Computed values

## HgZn2SeTe2 (P3m1)
PET-OMAD-S (machine-learned potential) results
bulk modulus K: 49 GPa

## tetragonal WTaC2 (P4/mmm)
PET-OMAD-S (machine-learned potential) results
volume per atom: 10.6 A^3/atom

## trigonal ZnMnO2 (P3m1), under biaxial strain of -3% in the (0001) plane
DFT (PBEsol) results
electronic DOS in a window of about ±0.2 eV centered on the Fermi energy: 0.090 states/eV per atom
spin polarization P close to the Fermi level: 76.44 %
max. atomic spin moment ms: 4.310 μB
energy difference ΔE with respect to the unstrained lattice: 11.90 meV per atom
mean in-plane stress σ∥ (positive = tensile): -5.034 GPa

## tetragonal Al2ScYO6 (I-42m)
DFT (PBEsol) results
volume per atom: 9.6 A^3/atom

## hexagonal-diamond Ge (P63/mmc)
DFT-LDA results
remark: doubtful: the k-mesh, or the interpolation on it, may be too coarse
wavenumber of the lowest-lying optical phonon at the Brillouin zone centre (negative if imaginary): 48.32 cm^-1

## hexagonal SnPbLi (P63/mmc)
MACE-MPA-0 (machine-learned potential) results
volume per atom: 27.0 A^3/atom

## ilmenite-type SnMnO3 (R-3), under biaxial strain of +1.5% in the (0001) plane
rigid-ion Morse (force field) results
energy difference ΔE with respect to the unstrained lattice: 5.156 meV per atom
mean in-plane stress σ∥ (positive = tensile): 4.435 GPa

## NbInN2Br2, two-dimensional structure
DFT (PBEsol) results
remark: doubtful
electron affinity: 4.71 eV

## BaSrTiZrO6 (F-43m), -2.4% biaxial strain in the (001) plane
DFT (PBE) results
electron effective mass: 0.58 m_0

## trigonal NbTaN (P31m)
SCAN results
electronic DOS in a window of about ±0.2 eV centered on the Fermi energy: 0.345 states/eV per atom

## Hg3S2Se (Cc)
Stillinger-Weber (force field) results
bulk modulus K: 62 GPa

## tetragonal Ti2CaSrO6 (P4mm), cell parameters taken from SrPbTi2O6
PW91 results
harmonic mean of the directional hole effective masses: 1.462 m_0